1. β-gallia-type Al2O3(100)/Re(0001) interface: r2SCAN+rVV10 with HSE06 band edges n-type Schottky barrier height 2.60 eV